Calculated properties

r2SCAN run on Si2N2O (Cmc21), (110) surface, sinoite structure, axes c < b < a, 18.7 Å slab, relaxed in the 1×1 cell, cut between atomic planes 1.47 Å apart, with N outermost on both sides (remark: on a k-mesh that may miss the band edges) finished: calculated slab Eg (incl. surface states) = 4.37 eV